DFT results

CaAgAl6 (P4/mmm), Ge substituting for Al (4-fold site), 1 in 24 by SevenNet-l3i5 (machine-learned potential) -> substitution energy 0.24 eV
Ag3 Al1 Cu3 (R3m, No. 160), point defect In_Ag (site 3 of 3), site fraction 1/12 by HSE -> substitution energy -0.31 eV
Al1 Zn3 (P4/mmm, No. 123), point defect Ni_Zn (next to 4 Al and 8 Zn), site fraction 1/24 by GGA-PBEsol (remark: doubtful) -> substitution energy -0.90 eV
NbSn4S6Se4 (P3m1), Bi substituting for Se (site 3 of 4), 1 in 12 by HSE06+D3(BJ) (remark: doubtful: it includes the strain energy of another functional's geometry) -> substitution energy 1.51 eV
In2Ga5Sb7 (P1), Sn substituting for Sb (site 5 of 7), 1 in 14 by optB86b-vdW (remark: doubtful: it includes the strain energy of another functional's geometry) -> substitution energy 0.46 eV
F1 H1 Hg1 O1 (P212121, No. 19), point defect Sb_Hg, site fraction 1/8 by LDA (remark: doubtful: it includes the strain energy of another functional's geometry) -> substitution energy -1.49 eV
2H-silicon, point defect Te_Si, site fraction 1/72 by vdW-DF-C09 (remark: doubtful: it includes the strain energy of another functional's geometry) -> substitution energy 1.67 eV
CoAl4 (I4/mmm), Ga substituting for Al (12-fold site), 1 in 36 by r2SCAN+SOC -> substitution energy 0.14 eV
ordered CdSe0.625Te0.375 (Pm, No. 6), point defect Cl_Se (site 1 of 5), site fraction 1/10 by LDA (remark: doubtful: it includes the strain energy of another functional's geometry) -> substitution energy 0.31 eV
Cd5 Se7 Zn2 (R3m, No. 160), point defect Bi_Se (site 3 of 7), site fraction 1/21 by TM (remark: doubtful: it includes the strain energy of another functional's geometry) -> substitution energy 2.49 eV
YInO3 (yttrium indium oxide) (P63cm, No. 185), point defect Sb_In, site fraction 1/6 by GGA-PBEsol -> substitution energy 1.62 eV
AgInS2 (AIS) (Pmn21, No. 31), point defect P_S (next to 1 Ag and 3 In), site fraction 1/16 by HSE (remark: doubtful: it includes the strain energy of another functional's geometry) -> substitution energy 1.06 eV
Rh7Pt (Fm-3m), Ag substituting for Pt, 1 in 4 by TM (remark: doubtful: it includes the strain energy of another functional's geometry) -> substitution energy 1.19 eV
Cd2 O6 Sb1 Y1 (R3, No. 146), point defect Sn_Sb, site fraction 1/4 by LDA (remark: doubtful: it includes the strain energy of another functional's geometry) -> substitution energy 1.06 eV
MgSeO4 (magnesium selenate) (I-4, No. 82), point defect S_Se, site fraction 1/8 by BLYP (remark: doubtful: it includes the strain energy of another functional's geometry) -> substitution energy -4.31 eV
SnSi6CGe6 (Cm), P substituting for Ge (site 6 of 6), 1 in 18 by r²SCAN -> substitution energy -0.41 eV
BeHfSi (P63/mmc), Sn substituting for Si, 1 in 24 by r2SCAN+SOC (remark: doubtful: it includes the strain energy of another functional's geometry) -> substitution energy 2.00 eV
Ca2 Co3 O8 (C2/m, No. 12), point defect Cl_O (site 1 of 3), site fraction 1/16 by r²SCAN -> substitution energy 1.66 eV
Ga1 P1 S1 Se3 (P1, No. 1), point defect Te_S, site fraction 1/6 by r2SCAN+D4 -> substitution energy 0.95 eV
Al1 Au1 Cu1 (Ama2, No. 40), point defect In_Au, site fraction 1/12 by PET-OMat-S (machine-learned potential) -> substitution energy 1.04 eV
3R-copper indium oxide, point defect As_O, site fraction 1/14 by r²SCAN -> substitution energy 5.34 eV
chalcopyrite cadmium tin phosphide, point defect Mo_Sn, site fraction 1/8 by GGA-PBEsol (remark: doubtful) -> substitution energy 1.36 eV
Cu1 Hf1 Zn1 (P31m, No. 157), point defect In_Zn, site fraction 1/9 by r²SCAN -> substitution energy 0.10 eV
Hf2 Ir1 Mn1 (P4/mmm, No. 123), point defect Co_Ir, site fraction 1/8 by r2SCAN+rVV10 -> substitution energy 1.21 eV
BaAg2SnS3Se (P1), Cl substituting for Se, 1 in 4 by GGA-PBEsol -> substitution energy 0.10 eV
O1 Ti3 Zn2 (P4132, No. 213), point defect Ga_Zn, site fraction 1/8 by HSE -> substitution energy -0.94 eV
hexagonal Mn3Sn (P63/mmc), Au substituting for Sn, 1 in 6 by r²SCAN -> substitution energy -0.25 eV
Au6 Bi1 Sn2 (C2/c, No. 15), point defect Sb_Bi, site fraction 1/4 by MACE-MPA-0 (machine-learned potential) -> substitution energy 0.10 eV
NiAl2O4 (nickel aluminum oxide) (I41/amd, No. 141), point defect Cr_Al, site fraction 1/8 by r²SCAN (remark: doubtful: it includes the strain energy of another functional's geometry) -> substitution energy 2.14 eV
CaSO4 (calcium sulphate) (I41/a, No. 88), point defect Sr_Ca, site fraction 1/8 by HSE (remark: doubtful: it includes the strain energy of another functional's geometry) -> substitution energy -0.16 eV
orthorhombic copper germanium selenide (Imm2, No. 44), point defect Si_Se (next to 2 Cu and 2 Ge), site fraction 1/15 by HSE -> substitution energy 1.85 eV
Ag3NO3Se (R3c), P substituting for Se, 1 in 4 by r2SCAN+rVV10 (remark: doubtful: it includes the strain energy of another functional's geometry) -> substitution energy -5.31 eV